DFT results

Q: What does HSE06 give for the neutral Pd vacancy (site 3 of 3) in tetragonal Ba-Sc-Pd-Sn compound Ba$_2$ScPd$_4$Sn$_3$ [P-4m2, tetragonal] (30-atom cell, from the pure elements) (remark: doubtful: it includes the strain energy of another functional's geometry)?
A: The E$_f$ is 2.2 eV.

Task: estimate the r2SCAN+D3(BJ) result for Si-site Re (site 4 of 5) in 15R-carborundum (1 in 35).
Answer: substitutional energy 5.2 eV

Task: estimate the r²SCAN result for a neutral Al-on-As antisite (site 4 of 4) in trigonal ordered Ga$_{0.25}$Al$_{0.75}$As [P3m1, trigonal] (32-atom cell).
Answer: average outward breathing displacement of the defect's nearest neighbours 0.101 Å and largest host-atom relaxation distance 0.137 Å

Task: estimate the r2SCAN+D3(BJ) result for monoclinic scandium orthotantalate [P2/m, monoclinic].
Answer: ΔE$_f$ -3.3 eV/atom

Task: estimate the r2SCAN+SOC result for the neutral Hf vacancy in monoclinic ordered Hf$_{0.5}$Ti$_{0.5}$MoN$_2$ [C2/m, monoclinic] (32-atom cell).
Answer: average DOS within approximately ±0.4 eV of the Fermi level 0.462 states/eV per atom

Task: estimate the r2SCAN+D3(BJ) result for Ga substituting for In in Nb3In [Pm-3n] (1 in 8).
Answer: average DOS within approximately ±0.4 eV of the Fermi level 1.208 states/eV per atom

Q: What does r²SCAN give for a thin (101)-oriented layer of Pt-Au compound Pt$_4$Au (about 10 Å thick ({531} on the underlying cubic axes), with Ni for the outermost Pt)?
A: The average DOS within approximately ±0.2 eV of the Fermi level is 1.059 states/eV per atom, the spin polarisation in the vicinity of the Fermi level is -24.66 % and the maximum site-projected spin moment is 1.088 μ_B.

Task: estimate the vdW-DF2 result for tetragonal Ti-Ta-Ni compound Ti$_2$TaNi [P4/mmm, tetragonal].
Answer: calculated band gap E$_g$ 0.0 eV

Task: estimate the HISS+SOC result for the (100) surface of Sc2Ga3AlN6 [C2/m] (4.5 Å film).
Answer: ionization energy 3.7 eV

Q: What does r2SCAN+SOC give for a neutral Ag-on-Cu antisite (site 3 of 3) in orthorhombic Ag-Cu compound AgCu$_7$ [Cmmm, orthorhombic] (32-atom cell)?
A: The average DOS within approximately ±0.4 eV of the Fermi level is 0.277 states/eV per atom.

Q: What does GGA-PBEsol give for monoclinic CdHg$_2$C$_3$N$_6$ [C2/m, monoclinic]?
A: The volume per atom is 14 Å3/atom.

Task: estimate the PBEsol+DMFT result for BaCuNiP4 [I-4m2].
Answer: calculated band gap E$_g$ 0.0 eV

Q: What does r2SCAN+SOC give for the neutral Cu vacancy (5-fold site) in tetragonal La-Cu-Ga compound LaCu$_3$Ga$_4$ [P4/mmm, tetragonal] (32-atom cell)?
A: The average DOS within approximately ±0.4 eV of the Fermi level is 0.411 states/eV per atom.

Task: estimate the r²SCAN result for the (001) facet of tetragonal Mo-Co compound MoCo$_8$ [I4/mmm, tetragonal] (5.2 Å film) (remark: doubtful).
Answer: work function 4.4 eV

Q: What does GGA-PBEsol give for a neutral Si-on-Ag antisite in tetragonal strontium silver silicide SrAgSi [I-4m2, tetragonal] (30-atom cell)?
A: The average DOS within approximately ±0.4 eV of the Fermi level is 0.493 states/eV per atom.

Q: What does PET-OMAD-S (machine-learned potential) give for monoclinic ordered Ag$_2$Sn$_{0.5}$Si$_{0.5}$STe$_2$ [Cm, monoclinic]?
A: The transverse elastic wave velocity in the polycrystal is 1.398 km s⁻¹ and the Debye temperature derived from elastic moduli is 155.9 K.

Q: What does MACE-MPA-0 (machine-learned potential) give for monoclinic strontium sulfide SrS$_6$ [C2/c, monoclinic]?
A: The bulk modulus B is 13 GPa.

Task: estimate the GGA-PBEsol result for the (010) facet of monoclinic cobalt manganese sulfide CoMnS$_3$ [P2$_1$/m, monoclinic] (9.8 Å film) (remark: doubtful).
Answer: calculated band gap E$_g$ 0.0 eV

Task: estimate the r2SCAN+D3(BJ)-ATM result for orthorhombic ordered Sc$_{0.4}$In$_{0.2}$Al$_{0.4}$N [Imm2, orthorhombic].
Answer: electron effective mass 0.46 mₑ

Q: What does r²SCAN give for the (110) surface of Ti2RuNiGe2 [Pmn21] (9.7 Å film)?
A: The mean nearest-neighbour (NN) spacing is 2.395 Å, the extent of the slab's atomic coordinates along the surface normal is 9.334 Å and the shortest nearest-neighbor distance is 2.294 Å.

Q: What does HSE06 give for the (110) facet of tetragonal La-Hf-Rh compound LaHfRh$_2$ [P4/mmm, tetragonal] (6.9 Å film)?
A: The average DOS within approximately ±0.2 eV of the Fermi level is 0.612 states/eV per atom.

Task: estimate the RPA@r2SCAN result for As2SO2 [C2] (remark: doubtful: it includes the strain energy of another functional's geometry).
Answer: mixing energy relative to As$_2$O$_3$ and As$_2$S$_3$ in the C2 structure 67.34 meV/atom

Q: What does GGA-PBEsol give for the (11-20) facet of trigonal calcium indium germanide CaIn$_2$Ge$_2$ [P-3m1, trigonal] (8.9 Å film)?
A: The average DOS within approximately ±0.2 eV of the Fermi level is 0.072 states/eV per atom.

Task: estimate the HISS+SOC result for Sn2Si4C5Ge [P2].
Answer: calculated largest gap near E$_F$ 1.257 eV and calculated energy of the lowest unoccupied state relative to the highest occupied state 1.257 eV